DFT results

| crystal | method | remark | result |
|---|---|---|---|
| Si(100) with a Ta2Si overlayer, with Mg segregation | r2SCAN with HSE06 band edges | this method failed its lab check | n-type barrier height 0.34 eV; p-type barrier height 0.78 eV |
| Nb5Se4(110)/monoclinic HfO2(10-1) interface | r2SCAN+rVV10 with HSE06 band edges | this method failed a lab check: a barrier's change between two metals on one substrate | n-type barrier height 1.85 eV; p-type barrier height 3.82 eV |
| TaSe3(10-1)/Rb2TeCl6(111) interface | r2SCAN+rVV10 with HSE06 band edges | this method failed a lab check: a barrier's change between two metals on one substrate | n-type barrier height 1.77 eV; p-type barrier height 1.31 eV |
| Sn(100) coating on scheelite-structured CaWO4(112) | r2SCAN+rVV10 with HSE06 band edges | - | n-type barrier height 1.37 eV |